DFT results

| Formula | Space group | Method | Remark | Calculated E_g [eV] |
|---|---|---|---|---|
| rhombohedral HoLiS2 | R-3m | GGA-PBE | 4f levels left out | 1.98 |